DFT results

Q: What does GGA-PBEsol give for a neutral Ta vacancy in TaW5Mo2 [Pbam] (32-atom cell)?
A: The electronic density of states near the Fermi level (within about 0.4 eV) is 0.578 states/eV per atom.

Task: estimate the WC result for Zr2NbSb [P4/mmm].
Answer: electronic density of states near the Fermi level (within about 0.4 eV) 0.714 states/eV per atom

Task: estimate the LDA result for ordered Sn0.5Ge0.25Si0.25 [P-3m1].
Answer: electronic density of states near the Fermi level (within about 0.4 eV) 0.255 states/eV per atom

Task: estimate the r²SCAN+rVV10 result for Br_Te (site 1 of 7) in TiMo3STe7 [Pm] (site fraction 1/14).
Answer: electronic density of states near the Fermi level (within about 0.4 eV) 0.515 states/eV per atom